Task: estimate the r2SCAN+rVV10 result for Cl2O5SnTa2 [I4/mmm].
Answer: net magnetic moment 0.00 μB per atom

Task: estimate the r2SCAN+rVV10 result for As4Ba2BeLi2 [Ibam].
Answer: net magnetic moment 0.00 μB per atom

Task: estimate the r2SCAN result for C2CdTi3 MAX phase.
Answer: net magnetic moment 0.00 μB per atom

Task: estimate the r2SCAN result for GaInS4Si [I222].
Answer: net magnetic moment 0.00 μB per atom